At the PBEsol + Landauer transport level, Al at the (10-13)[1-210] symmetric tilt grain boundary in hcp Ru (substituting for Ru, 4.5 solute atoms per nm²) (remark: the same calculation in r2SCAN missed its lab check on pure metals' clean boundaries; may not be converged) shows a solute-induced increase in specific grain boundary resistance of 0.325 fΩ m², a RA product of 0.645 fΩ m², a 1 − T̄ (T̄ = mean electron transmission probability) of 53.0 % and a ballistic Landauer conductance per unit area of 0.8227 ×10¹⁵ S/m².
According to HSE06 on r²SCAN geometries, an In atom (bonded to 5 O and 1 H; to 6 O without the defect; 2.10 Å from the defect) at an O vacancy holding two H (charge +2; as one H on metal and a hydroxyl; the missing O was bonded to 4 In; nearest metals In at 2.1 Å, In at 2.5 Å, In at 2.8 Å, In at 2.9 Å and In at 3.5 Å) in amorphous In₂O₃ (remark: such values missed their lab check, which had only other elements; a learned potential made the glass) has an indium-115 quadrupolar coupling C_Q of -206 MHz.
At the r²SCAN with a full core hole level, an O atom (neighbours Zn at 2.00 Å (which has 3 O), In at 2.09 Å (5 O), Zn at 2.17 Å (5 O), Zn at 2.19 Å (4 O); 2.9 Å from the defect) at an O vacancy (charge 0; the missing O was bonded to 2 In and 2 Zn; nearest metals In at 1.6 Å, Zn at 1.8 Å, Zn at 2.1 Å, In at 2.3 Å and Ga at 3.7 Å) in amorphous In-Ga-Zn oxide (In:Ga:Zn = 5:1:6) (remark: such values missed their lab check; a learned potential made the glass) shows an O K-edge XANES onset shift (same atom, with defect minus without) of -0.42 eV and an O K-edge XAS centroid shift vs. the same atom in the defect-free structure of 0.10 eV.
According to rev-vdW-DF2//r²SCAN+rVV10, the removal of one surface atom as Co(g) on initially bare CoSi2(111), ending in a Si-Co-Si trilayer, after adsorbing 16.4 F per nm² (A = 1.10 nm² per surface cell) (remark: not checked against measurements; a rebuilt layer, which a real surface needn't reach; an upper bound; r2SCAN+rVV10's magnetism here may be an artefact) has a lowest removal energy found among the sites, with any ligands supplied by the surface of 5.31 eV.
According to ωB97M-V/SMD//B3LYP-D4, aqueous Sn-O scission with F⁻ as the etching species (Sn(OH)₃-OSn(OH)₃ cluster for SnO₂) (microsolvated by 6 extra waters, 1 mol/L etchant, metal binds the entering ligand first) (remark: this method missed its lab check; rough, as its top isn't a saddle; a lower path may exist; the metal has fewer neighbors than in many solids, so may react far more easily than its film; the metal may hold too few waters; ωB97M-V's barriers on metals are below measured ones; forms with a further bridge, which can be much lower, were left out) has a ΔG‡ component at 25 °C from the electronic energy in vacuum of 112.4 kJ/mol, a continuum solvation contribution to the Gibbs energy of activation at 25 °C of -20.9 kJ/mol, a contribution of the zero-point energy change to the free energy of activation at 25 °C of -4.3 kJ/mol, a thermal enthalpy correction to ΔG‡ (excluding ZPE) at 25 °C of 0.7 kJ/mol and an entropy term (-TΔS) of the free energy barrier at 25 °C of -3.3 kJ/mol.
According to r²SCAN+rVV10, the reaction ZnCl2(py)* + 2 H* (on O) → Zn vacancy holding 2 H + ZnCl2(py)(g) (py = pyridine) at a top Zn atom (originally bonded to 3 O) on clean w-ZnO(101̄0) (A = 1.34 nm² per surface cell) (remark: not checked against measurements; a state may be metastable) has a desorption energy (E_des) of the etch product of 3.24 eV.
According to scalar-relativistic ωB97M-V, a neutral H atom interacting with a neutral Zr atom in vacuum (lowest-energy electronic solution found, head-on encounter, energy as ECM) (remark: not checked against measurements) has a minimum interatomic separation R_min in a collision at 1 eV of 1.242 Å, a minimum interatomic separation R_min in a collision at 3 eV of 1.148 Å, a minimum interatomic separation R_min in a collision at 10 eV of 0.963 Å, a minimum interatomic separation R_min in a collision at 30 eV of 0.748 Å, a minimum interatomic separation R_min in a collision at 100 eV of 0.519 Å and a minimum interatomic separation R_min in a collision at 300 eV of 0.3304 Å.
At the r²SCAN ΔSCF level, a B substitutional on Si in zircon-type HfSiO₄ (charge -1, atom: Hf with 8 O at 2.11 to 2.38 Å, 2.8 Å from the defect) (remark: such values missed their lab check, which had only other elements; the frozen core may make Hf's shifts 10 to 20% too large) shows a Hf 4f core-level shift relative to the perfect crystal of -0.50 eV, an initial-state contribution to the Hf 4f core-level shift relative to the perfect crystal of -0.46 eV and a final-state contribution to the Hf 4f core-level shift relative to the perfect crystal of -0.04 eV.
According to detailed balance with unit sticking on r²SCAN+rVV10//rev-vdW-DF2, the C(CH₂)CHCHCHCH ring adsorbed on Ir(211) (remark: the same calculation in rev-vdW-DF2 missed its lab check on binding energies) has a log₁₀ of the desorption rate coefficient in s⁻¹ at 200 °C of -29.5, a log₁₀ of the desorption rate coefficient in s⁻¹ at 300 °C of -21.1 and a log₁₀ of the desorption rate coefficient in s⁻¹ at 400 °C of -15.2.
At the HSE06 hybrid DFT level, interstitial Al in Zn2SnO4 (P4122) (with the pure elements as reservoirs) (remark: a lower state may be missing; the guest may have taken a host atom's site; not checked against measurements) shows a formation energy (EF = Eg/2) of -4.78 eV, an equilibrium charge state for a mid-gap Fermi level of 3 e and a charge-state +3 formation energy (EF at the VB maximum) of -9.78 eV.
According to LAK on r²SCAN geometries, an O atom (bonded to 3 Ga; 2.64 Å from the defect) at interstitial H (charge -1; as H on metal; nearest metals Ga at 1.6 Å, Ga at 2.3 Å, Ga at 2.6 Å, Ga at 2.7 Å and Ga at 3.1 Å) in amorphous Ga₂O₃ (remark: such values missed their lab check; a learned potential made the glass; usually not the lowest form at this charge; includes a lasting rearrangement of the glass) has a nuclear quadrupole coupling constant C_Q of ¹⁷O of 5.00 MHz.
According to r²SCAN-D4//ωB97X-D3(BJ), the gas-phase dissociative electron attachment e⁻ + AsH2(NEt2) → AsH(NEt2) + H⁻ (remark: not checked against measurements) has a 0 K thermochemical threshold energy of 2.01 eV.
At the optB86b-vdW on r²SCAN geometries level, a Rh substitutional on Al in NiAl (Pm3̄m, No. 221) (remark: not checked against measurements) shows a Rh impurity formation energy, referenced to bulk Rh and bulk Al of 1.17 eV.
At the r²SCAN-D4//ωB97X-D3(BJ) level, the gas-phase dissociative ionization e⁻ + RuF2(CO)2 → RuF(CO)2⁺ + F + 2 e⁻ (remark: not checked against measurements; a ground state's spin is unsure) shows a 0 K thermochemical threshold energy of 12.75 eV.
According to ωB97M-V/C-PCM//B3LYP-D4, the aqueous cleavage of the Si-C bond of SiF-CH2 at a corner of the cage Si4(CH2)6, whose other corners bear H (a cluster model of SiC) by acid hydrolysis with H3O⁺ (direct mechanism with no adduct intermediate, 3 additional explicit waters, etchant concentration 1 mol/L) (remark: this method missed its lab check; probably too high, as the hydronium must stay beside the bond) has an effective activation Gibbs energy at 25 °C (maximum rise above the lowest preceding minimum, reactants included) of 177.3 kJ/mol and a log10(k_Eyring/s⁻¹) per bond at 25 °C with 1 mol/L etchant of -18.3.
According to HSE06 on r²SCAN+rVV10 geometries, TiO₂ (rutile phase, 8-f.u. supercell, 1 Ti replaced with Hf) (unstressed C2/m structure) (remark: not checked against measurements) has a calculated bandgap energy of 3.54 eV.